Computed values

AgLaPb₅ (P4/mmm), Hf substitutional on La (HfLa), 1 in 4 | DFT-PBEsol | density of states within about 0.4 eV of the Fermi level 0.554 states/eV per atom